Task: estimate the optB88-vdW//rev-vdW-DF2 result for Al(C2H5)2Br adsorbed on Al-terminated γ-TiAl(110) (remark: the same calculation in rev-vdW-DF2 missed its lab check on binding energies; some starts fell apart, so it may be short-lived).
Answer: harmonic-oscillator adsorption free energy at 10 Pa, 200 °C -0.11 eV, harmonic-oscillator adsorption free energy at 10 Pa, 300 °C 0.17 eV and harmonic-oscillator adsorption free energy at 10 Pa, 400 °C 0.45 eV

Task: estimate the optB88-vdW//rev-vdW-DF2 result for Si2H6 adsorbed on Si-terminated ZrSi2(021) (axes c < a < b) (remark: the same calculation in rev-vdW-DF2 missed its lab check on binding energies; a pose with a barely broken bond is lower; some starts fell apart, so it may be short-lived).
Answer: harmonic-oscillator adsorption free energy at 10 Pa, 200 °C 0.67 eV, harmonic-oscillator adsorption free energy at 10 Pa, 300 °C 0.91 eV and harmonic-oscillator adsorption free energy at 10 Pa, 400 °C 1.15 eV

Q: What does rev-vdW-DF2 give for TiCl4 bound to the Si-terminated (210) face of TiSi (unit cell with b < c < a) (remark: this method missed its lab check on binding energies)?
A: The harmonic-oscillator adsorption free energy at 10 Pa, 200 °C is -1.06 eV, the harmonic-oscillator adsorption free energy at 10 Pa, 300 °C is -0.79 eV and the harmonic-oscillator adsorption free energy at 10 Pa, 400 °C is -0.52 eV.

Q: What does r2SCAN+rVV10//rev-vdW-DF2 give for Al(N(CH3)2)2(acac) adsorbed on Al-terminated θ-CuAl2(001) (acac: acetylacetonate) (remark: the same calculation in rev-vdW-DF2 missed its lab check on binding energies)?
A: The harmonic-oscillator adsorption free energy at 10 Pa, 200 °C is -1.34 eV, the harmonic-oscillator adsorption free energy at 10 Pa, 300 °C is -1.00 eV and the harmonic-oscillator adsorption free energy at 10 Pa, 400 °C is -0.65 eV.